First-principles data

NbGe (space group Fm-3m) by DFT-PBE -> electronic density of states near the Fermi level (within about 0.2 eV) 0.762 states/eV per atom, ⟨vF⟩ 4.738 10⁵ m/s
TaSiC2 (space group P63mc, hexagonal) by DFT (LDA) -> electronic density of states near the Fermi level (within about 0.2 eV) 0.355 states/eV per atom
WTaTiSi6 (space group P2, monoclinic) by DFT (LDA) -> electronic density of states near the Fermi level (within about 0.2 eV) 0.343 states/eV per atom
VHfP2 (space group Imm2, orthorhombic) by SCAN -> electronic density of states near the Fermi level (within about 0.2 eV) 0.406 states/eV per atom, ⟨vF⟩ 2.279 10⁵ m/s, electron spin polarization in an energy window around EF -41.24 %, max. atomic spin moment ms 0.868 Bohr magnetons
CuNaB2Te4 (space group I422, tetragonal), P = 2 GPa by DFT-PBE -> electronic density of states near the Fermi level (within about 0.2 eV) 0.129 states/eV per atom
TiNbAl4 (space group Amm2) by revTPSS -> electronic density of states near the Fermi level (within about 0.2 eV) 0.412 states/eV per atom
NbMoN (space group P3m1, trigonal), in the TaNbN lattice by DFT-r2SCAN -> electronic density of states near the Fermi level (within about 0.2 eV) 0.649 states/eV per atom, ⟨vF⟩ 5.465 10⁵ m/s
MoRu (space group P-6m2), at 5 GPa by DFT-r2SCAN -> electronic density of states near the Fermi level (within about 0.2 eV) 0.834 states/eV per atom, ⟨vF⟩ 5.389 10⁵ m/s
Ba2Sb (space group I4/mmm, tetragonal) by LDA (VWN) -> electronic density of states near the Fermi level (within about 0.2 eV) 0.717 states/eV per atom
body-centered cubic Ti, P = 2 GPa by AM05 -> electronic density of states near the Fermi level (within about 0.2 eV) 2.249 states/eV per atom, ⟨vF⟩ 3.004 10⁵ m/s
Ni3Se2 (space group R32, rhombohedral), in the Ni3S2 lattice by RPBE+SOC -> electronic density of states near the Fermi level (within about 0.2 eV) 0.338 states/eV per atom
CoIrMn6N2 (space group Fm-3m, cubic) by PBE+rVV10L -> electronic density of states near the Fermi level (within about 0.2 eV) 1.248 states/eV per atom, electron spin polarization in an energy window around EF 5.78 %, max. atomic spin moment ms 1.913 Bohr magnetons
InBP2 (space group R3m, rhombohedral), biaxial ε∥ = -2%, (0001) plane by DFT-r2SCAN -> electronic density of states near the Fermi level (within about 0.2 eV) 0.080 states/eV per atom
MoNbN2 (space group P-3m1, trigonal) by DFT (LDA) -> electronic density of states near the Fermi level (within about 0.2 eV) 0.354 states/eV per atom
VNiSi (space group F-43m), +3.38% shear strain between [001] and [110] by WC -> electronic density of states near the Fermi level (within about 0.2 eV) 1.313 states/eV per atom, ⟨vF⟩ 1.438 10⁵ m/s, electron spin polarization in an energy window around EF 78.39 %, max. atomic spin moment ms 0.693 Bohr magnetons
ordered Sn0.75Ge0.25 (space group C2/m, monoclinic), +0.75% [100] uniaxial strain by DFT-PBE -> electronic density of states near the Fermi level (within about 0.2 eV) 0.445 states/eV per atom